r2SCAN gives MgCoB4 (space group P6/mmm) a net magnetization of 0.00 μ_B/atom. HSE06 gives CuAgB$_{2}$S$_{4}$ (space group I$\bar{4}$) a calculated smallest direct gap of 3.05 eV and a D$_{calc}$ of 4.39 g/cm3. r2SCAN predicts that CaNaSi$_{4}$ (space group R$\bar{3}$m) has a D$_{calc}$ of 2.15 g/cm3, a formation energy with respect to competing phases of 58 meV atom⁻¹, an atomisation energy per atom of 3.82 eV atom⁻¹ and a DOS at the Fermi level of 0.25 per eV per atom. r2SCAN gives HfOSe (space group P213) a shear modulus G of 61 GPa and an E of 161 GPa. r2SCAN predicts that Al$_{6}$Yb$_{2}$SrBa$_{6}$O$_{18}$ (space group Pnnm) has a net magnetization of 0.00 μ_B/atom. r2SCAN predicts that BaCa2Sn3Te3O18 (space group P312) (temperature: 300) has a phonon thermal conductivity κ$_{ph}$ in the direction where it is highest, from the Boltzmann equation with r2SCAN at 300 K of 7.37 W/mK, an average lattice thermal conductivity κ$_{L}$ at 300 K without isotope scattering (Boltzmann transport equation, r2SCAN) of 5.88 W/mK, a four-phonon scattering rate of heat-carrying phonons normalized to their total rate at 300 K (Boltzmann equation, r2SCAN functional) of 4.9 %, a MFP below which phonons contribute 50% of κ$_{lat}$ at 300 K (r²SCAN, BTE) of 29.2 nm, a r2SCAN-BTE κ$_{l}$ ∥ a at 300 K of 7.37 W/mK and a component of the lattice thermal conductivity tensor along b at 300 K (DFT-r2SCAN, BTE) of 7.37 W/mK. r2SCAN gives Ni$_{6}$FeMn$_{3}$ (space group C2/m) a max. atomic moment of 3.53 Bohr magnetons, a net magnetization of 0.95 T, an absolute spin polarisation at the Fermi level of 33 % and an energetic preference for ferromagnetism over the lowest-lying alternative ordering of -43 meV per magnetic atom. PBEsol predicts that the (011) facet of Ag$_{8}$Ba (space group Cmcm) has a vacuum work function of 3.75 eV.